We ran rev-vdW-DF2 on an ordered monolayer of the sulfonic acid C6H6O3S (R-SO3H → RSO3* + H*, R = phenyl, H* on a surface anion) on bare tetragonal SrTiO3(001), SrO-ended (remark: not checked against measurements; a small difference, which magnifies errors; at one density or more, includes a rearrangement of the surface) and found that its differential reaction energy per molecule from 3.30 to 4.95 molecules/nm² (negative = favorable) is -1.8 eV.